Calculated properties

Formula, Symmetry, Case, Functional, Remark, Result
uncovered (110) face of tungsten, -, "O atom (bonded to Mo, and to 3 W of the surface) of intact adsorbed MoO2Cl2, adsorbate coverage of 0.88 per nm²", r²SCAN ΔSCF on r²SCAN+rVV10 geometries, "its lab check passed, but had no case like this; partly dissociated, with a bond stretched by over 18%; at best metastable, as a reacted form is lower", "core-level O 1s binding energy (from the Fermi level, calibrated to one measured line) 531.07 eV"
germanium replacing one silicon atom 2.3 Å beneath the tetragonal MoSi2(110) surface terminated by molybdenum and silicon, -, -, rev-vdW-DF2, -, height of Ge above the clean surface's top atoms -2.23 Å; displacement of Ge from the lattice site 0.03 Å; distance from Ge to the nearest Mo 2.55 Å; distance from Ge to the nearest Si 2.61 Å; Bader charge of Ge -0.16 e; largest displacement of a host atom 0.09 Å
reaction CHCHCHCHCCHC* + O* → CCHCHCHCCHC* + OH* on the Ni(111) surface, -, -, r²SCAN+rVV10//rev-vdW-DF2, the same calculation in rev-vdW-DF2 missed its lab check, activation barrier from the separately adsorbed reactants 1.12 eV
AlH3* → AlH2* + H* on Rh(111), -, -, optB88-vdW//rev-vdW-DF2, this method puts whole depositions too far uphill; a bond is so stretched that an adsorbate may be little more than its pieces, reaction energy (each species adsorbed separately) -0.04 eV
an isolated pair of neutral O and Na atoms, -, "lowest electronic state found, relative to the separate atoms", scalar-relativistic MP2, not checked against measurements, interaction energy (0.07 Å apart) 11404.7 eV; interaction energy (0.1 Å apart) 6769.0 eV; interaction energy (0.125 Å apart) 4747.0 eV; interaction energy (0.15 Å apart) 3497.7 eV; interaction energy (0.2 Å apart) 2115.7 eV; interaction energy (0.25 Å apart) 1389.3 eV
Al(Me-amd)(C2H5) adsorbed on Al/Co-terminated CoAl(110), -, "Me-amd: N,N'-dimethylacetamidinate", RPBE//rev-vdW-DF2, the same calculation in rev-vdW-DF2 missed its lab check, "formation energy (against Al(s), CH4(g), NH3(g) and H2(g)) 5.51 eV"
Si2N2O, Cmc21, "O on N's site next to a vacancy of N, charge -2, atom: Si with 1 O at 1.67 Å, 2 N at 1.75 to 1.81 Å and 1 Si at 2.36 Å, 2.7 Å from the defect", r²SCAN ΔSCF, such values missed their lab check; the frozen core may make Si's shifts 10 to 20% too large, core-level Si 2p binding-energy shift (relative to the perfect crystal) -2.99 eV; initial-state part of the Si 2p shift (relative to the perfect crystal) -2.57 eV; final-state (screening) part of the Si 2p shift (relative to the perfect crystal) -0.42 eV
a shorted capacitor of tetragonal (P4mm) PbTiO3 (001) between Rh(001) electrodes, -, "17 cation planes thick, ending in TiO2, fcc Rh strained to fit the film, abrupt single-domain model, planes counted from the interface that the polarization points away from", r²SCAN+rVV10, not checked against measurements, density of states at the Fermi level in cation plane 7 1.9e-05 per eV per cation; density of states at the Fermi level in cation plane 8 3.9e-05 per eV per cation; density of states at the Fermi level in cation plane 9 0.00087 per eV per cation; density of states at the Fermi level in cation plane 10 0.00033 per eV per cation; density of states at the Fermi level in cation plane 11 0.026 per eV per cation; density of states at the Fermi level in cation plane 12 0.0018 per eV per cation
Y-substituted wurtzite Al0.75Sc0.25N (16.7% cation-site substitution), -, "(0001) film, εxx = εyy = +2%, single SQS cell (Al28Sc12Y8N48), lowest unconstrained switching pathway found, 48 f.u. switched", r²SCAN+rVV10, -, volume per cation site (at the transition state) 24.89 Å³; c/a ratio (at the transition state) 1.439; calculated band gap (at the transition state) 2.80 eV
threefold-coordinated N with a dangling bond (bonded to two Si and one Ga) near Si3N4/Al0.25Ga0.75N interfaces on polar Al0.25Ga0.75N faces, -, "1.4 Å into the amorphous Si3N4 from interface 1, the metal face, (0001), of Al0.25Ga0.75N against Si3N4, total charge 0, reaction: N• + H2 → N-H + H", HSE06 + transition-state theory with a kT/h prefactor, one path at one site in one model; the dangling bond's spin starts on another atom; an end point may not be fully relaxed; not checked against measurements, log10 of the zero-point-corrected forward rate per second (at 125 °C) 6.2; log10 of the zero-point-corrected forward rate per second (at 400 °C) 9.2; log10 of the zero-point-corrected reverse rate per second (at 125 °C) 6.0; log10 of the zero-point-corrected reverse rate per second (at 400 °C) 9.1
"F-terminated Si(100)-(2×1), one F per dimer atom", -, "etch step (*Ge)(*Si)SiF2 + F2(g) → (*Si)SiF3 + *GeF (F2 breaking the Si-Ge back bond; once the site has reacted with 1 F2; Ge in place of one of the site's Si neighbours), surface unit cell of 1.18 nm²", HSE06-D3(BJ)//r²SCAN+rVV10, "not checked against measurements; a ligand bridges two atoms, which the equation doesn't show", reaction energy (from the separated reactants to the product) -6.63 eV
isolated neutral Ge–Se atom pair, -, "most stable electronic state found, E = 0 for the dissociated atoms", scalar-relativistic ωB97M-V, not checked against measurements, interaction energy (0.6 Å apart) 974.0 eV; interaction energy (0.7 Å apart) 555.0 eV; interaction energy (0.8 Å apart) 314.2 eV; interaction energy (0.9 Å apart) 186.5 eV; interaction energy (1 Å apart) 115.1 eV; interaction energy (1.1 Å apart) 72.55 eV
aqueous [In(C2F3O2)(H2O)5]²⁺, -, "octahedral, singlet, ligand bound by 1 carboxyl O; ligand, in any protonation state: trifluoroacetate", ωB97M-V/SMD//B3LYP-D4 with no outer waters, -, Wiberg bond order from In to the ligand's carboxyl O 0.38; lowest Wiberg bond order from In to water 0.31; highest Wiberg bond order from In to water 0.34
amorphous Si3N4 with 4.3 NH2 and 4.3 NH per nm², -, "tricarbonyl(trimethylenemethane)ruthenium adsorbed on a full inhibitor layer of methanesulfonic acid (bound by MeSO3H + NH2* → CH3SO3* + NH3; 3.4 per nm²), 1.16 nm² cell, gas at 10 Pa", transition-state theory on HSE06-D3(BJ)//r²SCAN+rVV10, not checked against measurements; one patch of a glass that a learned potential made; the slab has a lower form; with estimated vibrations, "log10 of the equilibrium fractional coverage by the intact molecule, ignoring reactions (250 °C) -7.9"
clean (0001) facet of Ru, -, "reaction [C4H9S]* + SiH3(NiPr2) → NiPr2* + [C4H9S]SiH3 (SiH3(NiPr2) = (diisopropylamino)silane) at a full inhibitor layer of butanethiol (bound by BuSH → C4H9S* + ½ H2; 5.7 per nm²), less one molecule per cell,, 1.57 nm² surface unit cell", optB88-vdW//r²SCAN+rVV10, "not checked against measurements; from a constrained structure, not a true saddle", transition-state energy (relative to the separated reactants) 3.04 eV; activation barrier (from the adsorbed state) 3.80 eV
bare Mo(110), -, "reaction [C5HF6O2]* + Mo(CO)6 → [C5HF6O2]Mo(CO)5* + CO at a full inhibitor layer of hexafluoroacetylacetone (enol) (bound by Hhfac → C5HO2F6* + ½ H2; 2.6 per nm²), 1.54 nm² cell", rev-vdW-DF2//r²SCAN+rVV10, not checked against measurements, reaction energy (from the separated reactants to the adsorbed products) 2.81 eV; reaction energy (from the separated reactants to the separated products) 2.82 eV